According to r²SCAN, BaRhIrSn2 (space group F222) has a calculated band gap of 0.00 eV.